Simulation summary

clean W(110) surface, reaction Hf(NMe2)4 → C8H23HfN4* + H* (by C-H scission; Hf(NMe2)4 = tetrakis(dimethylamido)hafnium) at a full inhibitor layer of trimethylamine (bound by NMe3 → C3H8N* + ½ H2; 3.4 per nm²), less one molecule per cell,, 1.48 nm² surface unit cell, gas-phase pressure of 10 Pa
functional: transition-state theory on rev-vdW-DF2//r2SCAN+rVV10
remark: not checked against measurements; assumes that the H is carried off; with estimated vibrations
log10 of the net rate per site in s⁻¹ at 150 °C, ignoring competing reactions: -9.4
log10 of the net rate per site in s⁻¹ at 250 °C, ignoring competing reactions: -8.9
log10 of the net rate per site in s⁻¹ at 350 °C, ignoring competing reactions: -8.5

a-SiO2 (4.1 OH/nm²), reaction Ru(chd)(CO)3 → Ru(chd)(CO)2* + CO (Ru(chd)(CO)3 = tricarbonyl(1,3-cyclohexadiene)ruthenium) at a full inhibitor layer of butylphosphonic acid (bound by BuPO3H2 + OH* → PC4H10O3* + H2O; 3.4 per nm²), 1.45 nm² surface unit cell, gas-phase pressure of 10 Pa
functional: transition-state theory on HSE06-D3(BJ)//r2SCAN+rVV10
remark: not checked against measurements; from a constrained structure, not a true saddle; one patch of a glass that a learned potential made; the final products' energy is unknown; the slab has a lower form; with estimated vibrations
log10 of the net rate per site in s⁻¹ at 150 °C, ignoring competing reactions: -45.3
log10 of the net rate per site in s⁻¹ at 250 °C, ignoring competing reactions: -36.7
log10 of the net rate per site in s⁻¹ at 350 °C, ignoring competing reactions: -30.8

bare (100) face of TiN, reaction Ru(chd)(CO)3 → C9H7O3Ru* + H* (by C-H scission, with the H going to the surface's N; Ru(chd)(CO)3 = tricarbonyl(1,3-cyclohexadiene)ruthenium), 1.16 nm² surface unit cell, gas-phase pressure of 10 Pa
functional: transition-state theory on r2SCAN+rVV10
remark: this method missed its lab check on sticking probabilities; the product can fall back, so it assumes a further step that takes 1 s; with estimated vibrations
log10 of the net rate per site in s⁻¹ at 150 °C, ignoring competing reactions: -11.5
log10 of the net rate per site in s⁻¹ at 250 °C, ignoring competing reactions: -10.3
log10 of the net rate per site in s⁻¹ at 350 °C, ignoring competing reactions: -11.0
log10 of the net rate per site in s⁻¹ at 450 °C, ignoring competing reactions: -11.6

amorphous HfO2 with 6.7 OH per nm², reaction Hf(NEtMe)4 → HfC12H32N4(H)* (in which the surface's O-H bond parts, with what it took from the surface in brackets; Hf(NEtMe)4 = tetrakis(ethylmethylamido)hafnium) at a full inhibitor layer of butanethiol (bound by BuSH + OH* → C4H9S* + H2O; 3.3 per nm²), less one molecule per cell,, 1.19 nm² cell, gas at 10 Pa
functional: transition-state theory on ωB97M-V//r2SCAN+rVV10
remark: not checked against measurements; from a constrained structure, not a true saddle; one patch of a glass that a learned potential made; the product can fall back, so it assumes a further step that takes 1 s; with estimated vibrations
log10 of the net rate per site in s⁻¹ at 150 °C, ignoring competing reactions: 3.3
log10 of the net rate per site in s⁻¹ at 250 °C, ignoring competing reactions: -1.2
log10 of the net rate per site in s⁻¹ at 350 °C, ignoring competing reactions: -4.3

clean Ru(0001) surface, reaction C4H10O3P* + H2 → BuPO3H2 + H* at a full inhibitor layer of butylphosphonic acid (bound by BuPO3H2 → PC4H10O3* + ½ H2; 5.7 per nm²), 1.57 nm² surface unit cell, gas-phase pressure of 10 Pa
functional: transition-state theory on r2SCAN+rVV10
remark: this method missed its lab check on layers' densities and losses; includes a rearrangement of the surface; other bonds change too
log10 of the net rate per site in s⁻¹ at 150 °C, ignoring competing reactions: -7.3
log10 of the net rate per site in s⁻¹ at 250 °C, ignoring competing reactions: -4.0
log10 of the net rate per site in s⁻¹ at 350 °C, ignoring competing reactions: -2.8
log10 of the net rate per site in s⁻¹ at 450 °C, ignoring competing reactions: -2.1

a-Si3N4 with an areal density of 4.3 per nm² for NH2 and 4.3 per nm² for NH, reaction N-[C3H7Cl2Si]* + HfCl4 → N-HfCl3* + [C3H7Cl2Si]Cl at a full inhibitor layer of trichloro(propyl)silane (bound by Si(nPr)Cl3 + H* → SiC3H7Cl2* + HCl; 2.6 per nm²), 1.16 nm² surface unit cell, gas-phase pressure of 10 Pa
functional: transition-state theory on ωB97M-V//r2SCAN+rVV10
remark: not checked against measurements; a higher saddle may lie on the way; its edge-sharing tetrahedra may be unusually reactive; one patch of a glass that a learned potential made; the slab has a lower form; with estimated vibrations
log10 of the net rate per site in s⁻¹ at 150 °C, ignoring competing reactions: -27.5
log10 of the net rate per site in s⁻¹ at 250 °C, ignoring competing reactions: -22.6
log10 of the net rate per site in s⁻¹ at 350 °C, ignoring competing reactions: -19.3

a-Ta2O5 (4.7 OH/nm²), reaction O-[C4H12NSi]* + Hf(NMe2)4 → O-Hf(NMe2)3* + [C4H12NSi]NMe2 (Hf(NMe2)4 = tetrakis(dimethylamido)hafnium) at a full inhibitor layer of bis(dimethylamino)dimethylsilane (bound by SiMe2(NMe2)2 + H* → SiC4H12N* + C2H7N; 3.1 per nm²), less one molecule per cell,, 1.27 nm² surface unit cell, gas-phase pressure of 10 Pa
functional: transition-state theory on ωB97M-V//r2SCAN+rVV10
remark: not checked against measurements; from a constrained structure, not a true saddle; one patch of a glass that a learned potential made; other bonds change too; the slab has a lower form; the true top may be higher; with estimated vibrations
log10 of the net rate per site in s⁻¹ at 150 °C, ignoring competing reactions: -12.9
log10 of the net rate per site in s⁻¹ at 250 °C, ignoring competing reactions: -11.7
log10 of the net rate per site in s⁻¹ at 350 °C, ignoring competing reactions: -10.9

clean Mo(110) surface, reaction Mo(PhEt)2 → Mo(PhEt)* + PhEt* (Mo(PhEt)2 = bis(ethylbenzene)molybdenum) at a full inhibitor layer of butanal (bound by butanal → C4H7O* + ½ H2; 5.9 per nm²), less one molecule per cell,, 1.54 nm² surface unit cell, gas-phase pressure of 10 Pa
functional: transition-state theory on r2SCAN+rVV10
remark: not checked against measurements; a structure isn't fully relaxed; from a constrained structure, not a true saddle; the final products' energy is unknown; the inhibitors move aside, over an unknown barrier; with estimated vibrations
log10 of the net rate per site in s⁻¹ at 150 °C, ignoring competing reactions: -89.0
log10 of the net rate per site in s⁻¹ at 250 °C, ignoring competing reactions: -72.2
log10 of the net rate per site in s⁻¹ at 350 °C, ignoring competing reactions: -60.8

amorphous Al2O3 with 7.2 OH per nm², reaction O-H* + Mo(PhEt)2 → O-Mo(PhEt)(PhEt·H)* (Mo(PhEt)2 = bis(ethylbenzene)molybdenum) at a full inhibitor layer of (dimethylamino)trimethylsilane (bound by SiMe3(NMe2) + H* → SiC3H9* + C2H7N; 2.7 per nm²), 1.11 nm² cell, gas at 10 Pa
functional: transition-state theory on rev-vdW-DF2//r2SCAN+rVV10
remark: not checked against measurements; a spectator ligand has slipped on or left its metal; crowded by its periodic images; one patch of a glass that a learned potential made; the product can fall back, so it assumes a further step that takes 1 s; the slab has a lower form; with estimated vibrations
log10 of the net rate per site in s⁻¹ at 150 °C, ignoring competing reactions: -47.8
log10 of the net rate per site in s⁻¹ at 250 °C, ignoring competing reactions: -41.8
log10 of the net rate per site in s⁻¹ at 350 °C, ignoring competing reactions: -37.7

a-MoO3 with 4.1 OH/nm² (Mo native oxide model), reaction O-H* + HfCl4 → O-HfCl3* + HCl at a full inhibitor layer of acetic acid (bound by AcOH + OH* → C2H3O2* + H2O; 4.1 per nm²), less one molecule per cell,, 1.46 nm² surface unit cell, gas-phase pressure of 10 Pa
functional: transition-state theory on HSE06-D3(BJ)//r2SCAN+rVV10
remark: not checked against measurements; a structure isn't fully relaxed; from a constrained structure, not a true saddle; one patch of a glass that a learned potential made; the reference layer relaxed to a lower form; the true top may be higher; with estimated vibrations
log10 of the net rate per site in s⁻¹ at 150 °C, ignoring competing reactions: 4.2
log10 of the net rate per site in s⁻¹ at 250 °C, ignoring competing reactions: 4.1
log10 of the net rate per site in s⁻¹ at 350 °C, ignoring competing reactions: 4.1